First-principles data

formula; symmetry; system; functional; energy of formation [eV per atom]
Bi3InO6; R-3; -; r2SCAN; -1.37
Ga2SiN3; Pmc21; -; r2SCAN; -0.78
Ti₃ScO₆; Ia3̄, cubic; -; r2SCAN; -3.27
SnYLaSe₅; Pbam, orthorhombic; no spin; r²SCAN+rVV10; -1.59
La2Sc3Ni5; P4/nmm; -; r2SCAN; -0.33
CoNbY; Pnma, orthorhombic; -; r2SCAN; -0.02
HfAg₂GeO₅; P4₁, tetragonal; -; r2SCAN; -1.88
MoBiS₃; P3, trigonal; no spin; r²SCAN+rVV10; -0.69